Simulation summary

crystal & symmetry & case & measured & method & remark & result \\
\hline
MgAs2 & Cmce & - & - & LAK & - & hole eff. mass (directional harmonic avg.) 0.794 m_e \\
HfMn$_2$Zn$_3$ & P4/mmm & constrained to the HfTi$_2$Zn$_3$ lattice & - & PET-OMat-S (machine-learned potential) & - & G$_H$ 28.57 GPa; Hill Young's modulus E$_H$ 74.85 GPa; elastic modulus C$_{11}$ 74.04 GPa; elastic modulus C$_{12}$ 66.01 GPa; elastic modulus C$_{13}$ 57.12 GPa; elastic modulus C$_{33}$ 82.42 GPa \\
BaLaFe$_2$O$_5$ & P4/mmm & ferromagnetic & - & DFT (PBEsol) & - & DOS within ~0.2 eV of E$_F$ 0.415 states/eV per atom; spin polarization near E$_F$ -37.03 %; max. atomic spin moment m$_s$ 3.076 Bohr magnetons \\
pentaniobium trisilicide & I4/mcm & at 8 GPa & Nb5Si3 (I4/mcm) at ambient pressure: band gap 0 eV (metallic, no gap) & r2SCAN meta-GGA & - & calculated band-gap energy 0.00 eV \\
cubic perovskite rubidium tantalate & - & constrained to the KTaO$_3$ lattice & - & vdW-DF3-opt1 & - & calculated band-gap energy 2.11 eV \\
HfSi$_3$C$_4$ & Amm2 & - & - & GFN1-xTB (tight binding) & - & electron band mass 0.63 m_e \\
Ge$_2$ZrF$_8$ & C2/m & uniaxial strain ∥ [010]: -0.5% & - & optB88-vdW & - & calculated smallest direct gap 4.392 eV \\
Au3Cu & Pm-3m & -1% biaxial strain in the (111) plane & - & PET-MAD-S 1.6 (machine-learned potential) & - & strain energy 1.799 meV per atom; mean in-plane stress σ$_∥$ (positive = tensile) -1.783 GPa \\
MnFeCo$_4$Ga$_2$ & R$\bar{3}$m & ordered, space group R$\bar{3}$m, 100% unlike pairs & - & r2SCAN meta-GGA & - & calculated band-gap energy 0.00 eV \\
CoPt & P$\bar{3}$m1 & - & CoPt (tetragonal, P4/mmm): saturation moment per atom 1.18 μB (low temperature) & PBEsol+SOC & - & total magnetic moment per atom 1.03 μB per atom \\
C$_{28}$H$_{32}$CdO$_9$ & C2 & - & - & DD-r2SCANH & - & calculated smallest direct gap 5.422 eV \\
La3Ni2N3P2 & I4/mmm & - & - & HISS & - & calculated band-gap energy 0.00 eV \\
VIn$_2$AlO$_6$ & R3 & - & - & AM05 & - & calculated band-gap energy 0.00 eV \\
Ag$_2$Fe$_3$Ge & R$\bar{3}$m & - & - & WC & not the ground state & total magnetic moment per atom 1.19 μB per atom \\
C$_8$H$_{24}$Cl$_2$CuN$_4$O$_8$ & P$\bar{1}$ & - & - & TM & - & total magnetic moment per atom 0.02 μB per atom \\
C$_{10}$F$_8$ & P2$_1$/c & - & - & SOGGA & doubtful: it includes the strain energy of another functional's geometry & formation enthalpy -0.74 eV/atom \\
In$_6$P$_4$AsSb & P3m1 & biaxial ε$_∥$ = -3%, (0001) plane & - & HSE06 hybrid DFT & - & calculated band-gap energy 0.00 eV \\
MgPt$_4$Ni$_2$Pd$_2$ & Imm2 & - & - & PBEsol+DMFT & - & largest persistent d-electron local moment in the paramagnet 0.420 Bohr magnetons; largest unscreened (instantaneous) d-shell local moment 1.046 Bohr magnetons; quasiparticle mass enhancement 1.579 \\
Sr$_7$Bi$_3$O$_2$ & I4/mmm & - & - & HSE06 hybrid DFT & - & DOS within ~0.4 eV of E$_F$ 0.342 states/eV per atom \\
Fe$_2$CoNiGe$_8$ & Immm & biaxial ε$_∥$ = -1.6%, (010) plane & - & HSE06 hybrid DFT & - & total magnetic moment per atom 0.14 μB per atom \\
AgNiRhCl$_6$ & P$\bar{3}$1m & - & - & PBEsol+DMFT & - & largest persistent d-electron local moment in the paramagnet 1.872 Bohr magnetons; largest unscreened (instantaneous) d-shell local moment 1.907 Bohr magnetons \\
Al6GaP4As3 & R3m & - & - & r2SCAN meta-GGA & - & calculated smallest direct gap 2.169 eV \\
RbTaI$_6$ & R$\bar{3}$m & - & - & PET-MAD-S 1.6 (machine-learned potential) & doubtful: it relaxed to a cell whose proportions differ from the given one's by over 8% & volume per atom 42.9 Å³/atom \\
In$_4$GeS$_3$ & I4/mmm & at 2 GPa & - & r2SCAN meta-GGA & - & a-axis lattice constant 5.570 Å; c lattice constant 11.10 Å; ρ 6.056 g/cm³; mean nearest-neighbour distance 2.767 Å; distance from sulfur to the closest atom in its first coordination shell 2.775 Å; longest S bond length in the first coordination shell 2.801 Å \\